With r2SCAN+rVV10, we obtain for SbTe in Imm2, no. 44 a formation energy per atom of -0.03 eV atom⁻¹.